DFT results

monoclinic HfO₂ in P2₁/c, Mo replacing Hf (Mo_Hf), charge -3, spin 1/2, about C1 symmetry, nucleus: O with 2 Hf at 1.95 to 1.99 Å and 1 Mo at 2.04 Å, 2.04 Å from the atom with the most spin; r2SCAN on HSE06 geometries (remark: this charge is never the stable one; in a test radical the isotropic part was over 25% off the all-electron value); isotropic ¹⁷O hyperfine constant A_iso -6.60 MHz; b(¹⁷O) in A∥ = a + 2b -8.09 MHz